## iron aluminum silicide (Fe₂AlSi₂) [P3̄m1, No. 164]
HSE06 results
formation energy per atom: 0.24 eV/atom